## clean Si-Co-Si trilayer-terminated CoSi2(111), surface Co atom (bonded to 7 Si, and to S of the adsorbate; 0.7 Å below the adsorbate-free surface's top heavy atom) beside reacted SOCl2 (split into OS (on Co and Si) and 2 × Cl (on Co and Si)), coverage 0.91 × 10¹⁴ cm⁻²
r2SCAN ΔSCF on r2SCAN+rVV10 geometries results
remark: its lab check passed, but had no case like this; its calibration, in a metal, may not carry over; other products may be lower
Fermi-referenced Co 2p3/2 XPS binding energy calibrated to a single measured peak: 778.54 eV

## clean Co(0001) surface, surface Co atom (bonded to H and 9 Co; level with the adsorbate-free surface's top heavy atom; one of 3 alike) beside reacted HCl (split into Cl (on Co) and H (on Co)), coverage 1.19 × 10¹⁴ cm⁻²
r2SCAN ΔSCF on r2SCAN+rVV10 geometries results
remark: its calibration, in a metal, may not carry over; other products may be lower; about the mean of a spin-split line
Fermi-referenced Co 2p3/2 XPS binding energy calibrated to a single measured peak: 778.33 eV